[ωB97M-V//r2SCAN+rVV10] MoO₂Cl₂ adsorbed on Ge(100)-(2×1) with one SH and one H per dimer, all SH on the same side of the row, not dissociated, surface concentration 0.78E14 cm-2 (remark: not checked against measurements): adsorption energy, defined as E(adsorbate/surface) − E(surface) − E(free adsorbate) = -0.65 eV
[ωB97M-V//r2SCAN+rVV10] octafluorocyclobutane adsorbed on amorphous Al2O3 with 7.2 F per nm², not dissociated, surface concentration 0.90E14 cm-2 (remark: not checked against measurements; one small patch, and a learned potential made the glass; the surface is metastable, as it has a lower form): adsorption energy, defined as E(adsorbate/surface) − E(surface) − E(free adsorbate) = -0.58 eV
[ωB97M-V//r2SCAN+rVV10] Mo(CO)₆ adsorbed on the hydroxylated bixbyite In₂O₃ (111) surface (3.4 bridging OH nm⁻²), not dissociated, surface concentration 0.56E14 cm-2 (remark: not checked against measurements): adsorption energy, defined as E(adsorbate/surface) − E(surface) − E(free adsorbate) = -0.78 eV
[optB88-vdW//rev-vdW-DF2] SiH₃CH₃ on Si-terminated MnP-type RhSi(011) (cell axes b < a < c) pre-covered with 20.2 Rh/nm², simulation cell of 1.58 nm² in the surface plane (remark: the same calculation in rev-vdW-DF2 missed its lab check on clean surfaces; it may split as it lands): energy of adsorption (negative = exothermic) = -1.12 eV, coverage-induced change in adsorption energy from the clean surface (positive if weaker) = -0.66 eV
[RPBE-D3//r2SCAN+rVV10] Zr(NEtMe)4 adsorbed on hydroxylated rutile SnO2(110), with 4.7 terminal OH and 4.7 bridging OH per nm², not dissociated, surface concentration 0.58E14 cm-2 (remark: not checked against measurements; the gap nearly closes, so it's sensitive to the cell and method; depends on the slab's thickness; at best metastable, as a reacted form is lower in r2SCAN+rVV10): adsorption energy, defined as E(adsorbate/surface) − E(surface) − E(free adsorbate) = -1.17 eV
[optB88-vdW//rev-vdW-DF2] Cl* on Al/Co-terminated CoAl(110) with 3.3 CH₃CH(CH₂)CH₃* per nm², simulation cell of 0.91 nm² in the surface plane (remark: the same calculation in rev-vdW-DF2 missed its lab check on clean surfaces): energy of adsorption (negative = exothermic) = -3.91 eV, coverage-induced change in adsorption energy from the clean surface (positive if weaker) = -0.16 eV
[RPBE//rev-vdW-DF2] CH2CHNH2 adsorbed on Al-terminated NiAl(100) (remark: the same calculation in rev-vdW-DF2 missed its lab check): energy of adsorption (negative = exothermic) = -1.74 eV, formation energy relative to CH₄(g), NH₃(g) and H₂(g) = 1.28 eV
[ωB97M-V//r2SCAN+rVV10] BCl₃ on an a-Ta₂O₅ surface with an OH density of 4.7 nm⁻², not dissociated, surface concentration 0.79E14 cm-2 (remark: not checked against measurements; one small patch, and a learned potential made the glass; the surface is metastable, as it has a lower form): adsorption energy, defined as E(adsorbate/surface) − E(surface) − E(free adsorbate) = -1.66 eV
[HSE06-D3//r2SCAN+rVV10] ethanethiol on the bare InAs(110) surface, not dissociated, surface concentration 0.64E14 cm-2 (remark: the same calculation in r2SCAN+rVV10 missed its lab check): adsorption energy, defined as E(adsorbate/surface) − E(surface) − E(free adsorbate) = -1.09 eV
[r2SCAN+rVV10] N₂H₄ on the bare nickel (111) surface, not dissociated, surface concentration 1.20E14 cm-2 (remark: this method missed its lab check): adsorption energy, defined as E(adsorbate/surface) − E(surface) − E(free adsorbate) = -1.46 eV
[optB88-vdW//rev-vdW-DF2] AlCpCl2 adsorbed on Al-terminated D023-ZrAl3(110) (remark: the same calculation in rev-vdW-DF2 missed its lab check): energy of adsorption (negative = exothermic) = -2.33 eV, formation energy w.r.t. Al(s) + CH₄(g) + HCl(g) + H₂(g) = 1.09 eV
[optB88-vdW//rev-vdW-DF2] MoOBr₂ adsorbed on O-precovered (11.8 nm⁻²) Si-terminated Mo₃Si(110), simulation cell of 1.35 nm² in the surface plane (remark: the same calculation in rev-vdW-DF2 missed its lab check on clean surfaces; the surface itself rearranges; the layer rearranges into a higher form than its reference, and a lower one may exist; the layer has a lower arrangement that the search missed): energy of adsorption (negative = exothermic) = -2.56 eV, coverage-induced change in adsorption energy from the clean surface (positive if weaker) = 1.53 eV
[RPBE-D3//r2SCAN+rVV10] Hf(NMe2)4 adsorbed on bare β-Si3N4(10-10), not dissociated, surface concentration 0.76E14 cm-2 (remark: not checked against measurements; at best metastable, as a reacted form is lower in r2SCAN+rVV10; a bond of the surface opens): adsorption energy, defined as E(adsorbate/surface) − E(surface) − E(free adsorbate) = -4.47 eV
[optB88-vdW//rev-vdW-DF2] IrCl(CO)3 adsorbed on Al/Ir-terminated IrAl(110) precovered with 15.6 Ir per nm², 1.02 nm² cell (remark: the same calculation in rev-vdW-DF2 missed its lab check on clean surfaces; it may split as it lands): energy of adsorption (negative = exothermic) = -3.97 eV
[RPBE//rev-vdW-DF2] Ta(CH₃)₃Cl₂ on Al-terminated Al₃Ta(110) with 17.2 preadsorbed Al atoms per nm², simulation cell of 1.4 nm² in the surface plane (remark: the same calculation in rev-vdW-DF2 missed its lab check on clean surfaces): energy of adsorption (negative = exothermic) = 0.27 eV
[rev-vdW-DF2] SiHCl3 adsorbed on Ni/Si-terminated NiSi(111) precovered with 8.6 CO per nm², 1.16 nm² cell (remark: this method missed its lab check on clean surfaces; the surface itself rearranges): energy of adsorption (negative = exothermic) = -0.38 eV, coverage-induced change in adsorption energy from the clean surface (positive if weaker) = 0.03 eV
[r2SCAN+rVV10] PH₃ on the bare niobium (110) surface, not dissociated, surface concentration 0.81E14 cm-2 (remark: this method missed its lab check; partly dissociated, with a bond stretched by over 18%; at best metastable, as a reacted form is lower in r2SCAN+rVV10): adsorption energy, defined as E(adsorbate/surface) − E(surface) − E(free adsorbate) = -2.09 eV
[r2SCAN+rVV10] acetylacetone (enol) adsorbed on AlN(10-10), with one OH on each top Al and one H on each top N, not dissociated, surface concentration 1.08E14 cm-2 (remark: not checked against measurements; the surface is metastable, as it has a lower form): adsorption energy, defined as E(adsorbate/surface) − E(surface) − E(free adsorbate) = -0.69 eV
[RPBE-D3//r2SCAN+rVV10] Ti(OiPr)4 adsorbed on bare MgO(100), not dissociated, surface concentration 0.57E14 cm-2 (remark: not checked against measurements): adsorption energy, defined as E(adsorbate/surface) − E(surface) − E(free adsorbate) = -2.45 eV
[optB88-vdW//rev-vdW-DF2] AlHCl₂ adsorbed on the Al/Cu-terminated (101) surface of θ-CuAl₂ (remark: the same calculation in rev-vdW-DF2 missed its lab check): energy of adsorption (negative = exothermic) = -1.43 eV, formation energy referenced to solid Al and gas-phase HCl and H₂ = -3.34 eV
[HSE06-D3//r2SCAN+rVV10] GaMe3 adsorbed on fluorinated hexagonal La2O3(0001), with 15.0 F per nm², coverage 0.83 per nm², intact (remark: not checked against measurements; one of several forms of this termination; the surface is metastable, as it has a lower form): adsorption energy, defined as E(adsorbate/surface) − E(surface) − E(free adsorbate) = -1.07 eV
[RPBE//rev-vdW-DF2] MoCp2Cl2 adsorbed on Mo(110) precovered with 11.4 Si per nm², simulation cell of 1.75 nm² in the surface plane (remark: the same calculation in rev-vdW-DF2 missed its lab check on clean surfaces; the surface itself rearranges): energy of adsorption (negative = exothermic) = 0.15 eV
[HSE06-D3//r2SCAN+rVV10] pyridine adsorbed on GaN(0001), with three F for every four top Ga atoms, not dissociated, surface concentration 0.95E14 cm-2 (remark: not checked against measurements; the slab has an unscreened polarization field; a bond of the surface opens): adsorption energy, defined as E(adsorbate/surface) − E(surface) − E(free adsorbate) = -2.19 eV
[RPBE-D3//r2SCAN+rVV10] SiMe4 adsorbed on Si(111), with one Cl on each top Si atom, not dissociated, surface concentration 0.87E14 cm-2 (remark: not checked against measurements): adsorption energy, defined as E(adsorbate/surface) − E(surface) − E(free adsorbate) = -0.31 eV